DFT results

Nb3V2B6 (space group No. 65)
functional: r2SCAN
cell volume per atom: 10.0 Å³ per atom

Ta2Mo3 (space group No. 123)
functional: r2SCAN
cell volume per atom: 16.4 Å³ per atom